Simulation summary

Crystal	Symmetry	Case	Theory	Result
tetragonal Mo1 O8 Sr2 W1	I-4	-	PET-OMat-S (machine-learned potential)	modulus of rigidity (Hill average) 28.94 GPa; polycrystalline Young's modulus (Hill) 75.24 GPa; stiffness matrix element C11 106.1 GPa; stiffness matrix element C12 53.36 GPa; stiffness matrix element C13 39.19 GPa; stiffness matrix element C33 92.30 GPa
rhombohedral Al3 As3 In2 P2	R3m	at 4.5 gigapascals	r2SCAN meta-GGA	volumetric strain -5.352 %
rhombohedral Al5 Ga2 P4 Sb3	R3m	under biaxial strain of +4.5% in the (11-20) plane, other dimensions fixed	SevenNet-l3i5 (machine-learned potential)	frequency of the lowest Γ-point optical mode (negative values denote imaginary frequencies) 33.55 cm^-1
Ta5Mo2	R-3m	-	HSE06 hybrid DFT	N(E) within ~0.2 eV of EF 0.711 states/eV per atom
rhombohedral Cu3 Nb1 Se1 Te3	R3m	-	MS2	mean atomic volume 24.5 Å^3/atom
CuIrNi2Al4	Pmm2	-	DFT (PBEsol)	B0 179 GPa
orthorhombic Ag2 Br3 Cs1	Immm	-	WC	frequency of the lowest Γ-point optical mode (negative values denote imaginary frequencies) 20.32 cm^-1
trigonal Pt3 S1 Se2 Te3	P3m1	+1% [1-100] uniaxial strain	r2SCAN+rVV10	N(E) within ~0.2 eV of EF 0.291 states/eV per atom